Calculated properties

Measurements on AlSb (F-43m) find an electron mass of 0.39 m_e (300 K). At the DFT-PBE level, AlSb [F-43m] (remark: doubtful) shows an electron effective mass m* of 0.17 m0.

At the DFT (r2SCAN) level, 2H-CuScO2 [P63/mmc] shows an electron effective mass m* of 0.97 m0.

According to DFT-PBEsol, BaPbHfSnO6 [P4/mmm] (2 + 2 superlattice) has an electron effective mass m* of 0.42 m0.

According to BLYP, ordered Mg₀.₂₅Zn₀.₂₅Cd₀.₅Te [Pmm2, orthorhombic] (superlattice with 1/1 periodicity) has an electron effective mass m* of 0.10 m0.

At the DFT (LDA) level, wurtzite AlP [P63mc] shows an electron effective mass m* of 0.32 m0.

At the DFT-PBEsol level, ordered Mg₀.₅Cd₀.₅Se₀.₅S₀.₅ [I2₁2₁2₁, orthorhombic] (superlattice with 1/1 periodicity) shows an electron effective mass m* of 0.17 m0.

At the DFT-PBE level, CuAu-ordered Al₀.₅Ga₀.₅N (superlattice with 1/1 periodicity) shows an electron effective mass m* of 0.23 m0.

According to LDA (VWN), ordered Sc₀.₅In₀.₅N [P3m1, trigonal] (superlattice with 1/1 periodicity) has an electron effective mass m* of 0.21 m0.